Simulation summary

We ran SCAN on CsKO2 in C2/c and found that its reciprocal of the direction-averaged inverse hole effective mass is 3.505 m_0.